Computed values

We ran PET-OMat-S (machine-learned potential) on Zn3STe2 [C222] (P2 order) and found that its energy difference ΔE with respect to the C222 ordered configuration is -0.009 meV/atom.
When Ta2Ni3PdAu2 [I212121] is calculated with r2SCAN+rVV10 (remark: doubtful: it includes the strain energy of another functional's geometry), the energy difference ΔE with respect to the C222 ordered configuration is -25.76 meV/atom.
We ran PET-OMat-S (machine-learned potential) on the indium gallium aluminum arsenide In2Ga3AlAs6 [#5] (C2-ordered, unlike-pair fraction 36%) and found that its energy difference ΔE with respect to the C222 ordered configuration is -0.713 meV/atom.
We ran hybrid DFT (HSE06) on ordered CaAl1.5Ga2.5 [#6] (remark: doubtful: it includes the strain energy of another functional's geometry) and found that its energy difference ΔE with respect to the C222 ordered configuration is 22.95 meV/atom.